Simulation summary

| crystal | symmetry | theory | remark | ΔH_mix relative to PtS2 (R-3m) and PtSe2 (R-3m) [meV/atom] |
|---|---|---|---|---|
| Pt2Se3S | P2/m | HSE06+D3(BJ) | doubtful: it includes the strain energy of another functional's geometry | 4.774 |
| PtSeS | P2/m | optB88-vdW | doubtful: it includes the strain energy of another functional's geometry | 3.891 |